r2SCAN+rVV10 run on NH2/NH-terminated amorphous Si3N4 (4.3 NH2/nm², 4.3 NH/nm²), reaction N-H* + Ru(EtCp)2 → N-Ru(EtCp)* + EtCpH (Ru(EtCp)2 = bis(ethylcyclopentadienyl)ruthenium) at a full inhibitor layer of trichloro(propyl)silane (bound by Si(nPr)Cl3 + H* → SiC3H7Cl2* + HCl; 2.6 per nm²), less one molecule per cell,, 1.16 nm² periodic slab model (remark: one patch of a glass that a learned potential made; the slab has a lower form) finished: Bader charge on the reacting N atom in the transition state = -1.60 e, Bader charge on the reacting H atom in the transition state = 0.32 e, Bader charge on the reacting Ru atom in the transition state = 0.76 e, Bader charge on the reacting C atom in the transition state = -0.19 e